Calculated properties

| Compound | System | Functional | Remark | Result |
|---|---|---|---|---|
| otherwise clean Si$_{0.5}$Ge$_{0.5}$(001)-(2×1) coherently strained to Si (−2.0% strain) | reaction AlCl2* → AlCl* + Cl* (decomposition of an adsorbed fragment; the group's Cl moves to a surface Si atom that is two bonds from its site, and its Al atom bonds to a surface Si atom that is bonded to its site) at the two atoms of one dimer (Si-AlCl2 and Si-Cl), 2.36 nm² surface cell | r²SCAN+rVV10 | one random arrangement of the alloy; the surface rearranged as it relaxed | R(Cl-Si) in the transition-state geometry, new bond 2.14 Å; R(Al-Si) in the transition-state geometry, new bond 3.06 Å; TS bond length of the Al–Cl bond that is cleaved 2.87 Å; lower limit of the transition-state imaginary frequency 32 cm^-1 |
| α-cristobalite SiO$_2$(101) at a surface fluorine density of 4.9 nm⁻² | ligand transfer F* + ZrCl4 → Cl* + ZrFCl3, which hands Cl to a top Si atom (originally bonded to 3 O and 1 F), 1.63 nm² surface cell | r²SCAN+rVV10 | - | interatomic Cl-Si distance in the activated complex (bond made by the reaction) 2.25 Å; interatomic Zr-F distance in the activated complex (bond made by the reaction) 2.14 Å; Zr-Cl separation at the saddle point (bond broken in the reaction) 2.65 Å; F-Si separation at the saddle point (bond broken in the reaction) 1.85 Å; lower limit of the imaginary vibrational frequency at the transition state 35 cm^-1 |